First-principles data

| crystal | space group | system | method | remark | formation energy [eV] |
|---|---|---|---|---|---|
| monoclinic Ir$_2$TiHfSi$_4$ | #6 | neutral vacancy on the hafnium sublattice (VHf), supercell size: 32 atoms, reference: pure elements | r2SCAN meta-GGA | - | 1.2 |
| rock-salt hafnium(III) nitride | - | neutral vacancy on the hafnium sublattice (VHf), supercell size: 32 atoms, chemical potential limit: Hf-rich | DFT (PBE) | doubtful: it includes the strain energy of another functional's geometry | 1.9 |
| trigonal AlInNSb | #156 | neutral vacancy on the antimony sublattice (VSb), supercell size: 36 atoms, reference: pure elements | DFT (PBE) | - | 0.5 |
| monoclinic WTiZrSi$_6$ | #3 | neutral vacancy on the silicon sublattice (VSi) (next to 9 Si, 1 Ti, 1 W and 3 Zr), supercell size: 36 atoms, reference: pure elements | PET-OMat-S (machine-learned potential) | - | 1.8 |
| orthorhombic Ti$_2$TaNbSi$_4$ | #47 | neutral niobium antisite on the silicon site (NbSi) (site 2 of 2), supercell size: 32 atoms, reference: pure elements | PET-OMAD-S (machine-learned potential) | - | 0.5 |
| tetragonal ordered AlP$_{0.5}$Sb$_{0.5}$ | #115 | neutral antimony antisite on the phosphorus site (SbP), supercell size: 32 atoms, reference: pure elements | PET-OMat-S (machine-learned potential) | - | 0.8 |
| cubic Ge$_3$As$_4$ | #215 | neutral vacancy on the arsenic sublattice (VAs), supercell size: 28 atoms, chemical potential limit: Ge-rich | DFT-LDA | - | 1.6 |
| GeSb2Se4 | - | neutral Se-on-Ge antisite in a sheet, 28-atom cell, from the pure elements | PET-OMat-S (machine-learned potential) | doubtful: it includes the strain energy of another functional's geometry | 1.0 |
| orthorhombic VNb$_2$Si$_6$ | #21 | neutral niobium antisite on the vanadium site (Nb$_{\mathrm{V}}$), supercell size: 36 atoms, reference: pure elements | PET-OMat-S (machine-learned potential) | - | -0.3 |
| Ti2HfCN2 | Imm2 | neutral Hf vacancy, 30-atom cell, from the pure elements | DFT (PBEsol) | - | 5.1 |
| orthorhombic lead zirconate titanate 50/50 | #25 | neutral titanium antisite on the lead site (TiPb), supercell size: 30 atoms, reference: pure elements | MACE-MPA-0 (machine-learned potential) | doubtful: it relaxed to a cell whose proportions differ from the given one's by over 8% | -2.0 |
| NaNO2 | Imm2 | neutral Na interstitial, 32-atom cell, from the pure elements | SCAN | doubtful: it includes the strain energy of another functional's geometry | -0.3 |
| SiGe | P3m1 | neutral Ge-on-Si antisite (site 1 of 4), 32-atom cell, Ge-rich | rVV10 | doubtful: it includes the strain energy of another functional's geometry | 0.2 |
| trigonal PtSnS$_4$ | #156 | neutral sulfur antisite on the platinum site (SPt), supercell size: 24 atoms, reference: pure elements | rev-vdW-DF2 | - | 2.4 |
| TiPt3SSe7 | Pm | neutral Se vacancy (site 5 of 7), 24-atom cell, from the pure elements | MACE-MPA-0 (machine-learned potential) | doubtful: it includes the strain energy of another functional's geometry | 1.3 |
| hexagonal WVS4 (tungsten vanadium sulfide) | P-6m2, No. 187 | neutral H in an interstitial position (H_i), 24-atom cell, μ_i = μ_i(pure element) | PBE+D3(BJ) | - | -0.1 |